Computed values

[HISS+SOC] L12 Pt3Sn (space group Pm-3m), -0.5% biaxial strain parallel to (111): lowest zone-center optical phonon frequency (negative if imaginary) = 98.50 1/cm
[r2SCAN0] Ba3Ga2O6 (space group I4/mmm): computed band-gap energy = 3.42 eV
[DFT-PBEsol] AgFeSb (space group P4/nmm): shear sound speed (polycrystalline) = 1.790 km/s, Debye temperature from elastic wave velocities = 230.4 K
[hybrid DFT (HSE06)] La2GaSi2 (space group P4/mbm): bulk modulus B0 = 61 GPa
[vdW-DF3-opt2] Sc3Hf2ZrP6 (space group C2/m): volume = 18.1 Å³/atom
[DFT (LDA)] La3TlZn2 (space group P-3m1): density of states within about 0.4 eV of the Fermi energy = 0.950 states/eV per atom
[DFT (r2SCAN)] In2CuGa3O6 (space group C2/m), -1.5% biaxial strain in the (001) plane (remark: without LO-TO splitting): maximum zone-center phonon frequency (no LO-TO splitting) = 660 1/cm
[PET-OMAD-S (machine-learned potential)] CaGaN (space group P4/nmm) (remark: without LO-TO splitting): maximum zone-center phonon frequency (no LO-TO splitting) = 702 1/cm
[HSE06+D3(BJ)] Al4Te4BrClI2 (space group P1): computed direct band gap = 2.872 eV
[DFT (r2SCAN)] CdGa2Se2Te2 (space group C2): static relative permittivity = 10.8
[MACE-MPA-0 (machine-learned potential)] calcium disulfide (space group Immm): bulk modulus B0 = 46 GPa
[PET-OMAD-S (machine-learned potential)] Y6SbAs3Se2 (space group C2) (remark: without LO-TO splitting): maximum zone-center phonon frequency (no LO-TO splitting) = 220 1/cm
[HSE12s] MgZrZn (space group P4/nmm), +1.2% biaxial strain in the (001) plane: density of states within about 0.2 eV of the Fermi energy = 0.536 states/eV per atom, strain-induced change in total energy = 1.793 meV atom⁻¹, average in-plane stress (tensile positive) = 1.012 GPa
[DFT (r2SCAN)] Sc2AlF9 (space group P-3m1), -2.4% biaxial strain in (0001), no Poisson relaxation: static relative permittivity = 8.0
[DFT (r2SCAN)] Sr2NiCu (space group R3m), on the lattice of Sr2AuCu: computed band-gap energy = 0.00 eV
[DFT-PBEsol] Ag2GaSn (space group P4/mmm): c-axis resistivity–mean free path product = 9.779 10⁻¹⁶ Ω m²
[WC] TiPtNiZn (space group I-4m2), [100] axis strained uniaxially by -0.75% (remark: doubtful: the average over energy may be far from the value at the Fermi level itself, and can even change the other way): density of states within about 0.2 eV of the Fermi energy = 0.624 states/eV per atom
[DFT (r2SCAN)] AlB3As4 (space group R3m): crystallographic density Dx = 4.702 g/cm3, average nearest-neighbor distance = 2.112 Å, unit-cell edge length a = 3.526 Å, cell length c = 35.33 Å, As-site bond distance averaged over the first neighbor shell = 2.126 Å
[DFT-PBEsol] ZrAuGa2 (space group P4/mmm), at 1.5 GPa: lowest zone-center optical phonon frequency (negative if imaginary) = 70.23 1/cm
[evGW@r2SCAN] Rb4HCl2Br (space group P2/m), [100] axis strained uniaxially by +1%: computed band-gap energy = 6.94 eV
[DD-r2SCANH] SnHfO3 (space group R3m), -4.5% biaxial strain in (0001), no Poisson relaxation: computed direct band gap = 4.129 eV
[DFT-PBEsol] ordered Hg0.25Cd0.75S0.5Se0.5 (space group R3m): bulk modulus B0 = 56 GPa
[evGW0@r2SCAN] Pb3Nb2O8 (space group R-3m), in the Ba3Nb2O8 lattice: computed band-gap energy = 4.34 eV [lab value: unstrained Pb3Nb2O8 (phase not stated): band gap = 2.72 eV]
[hybrid DFT (HSE06)] B2 NiMn (space group Pm-3m), -0.8% uniaxial strain along [110]: lowest zone-center optical phonon frequency (negative if imaginary) = 253.0 1/cm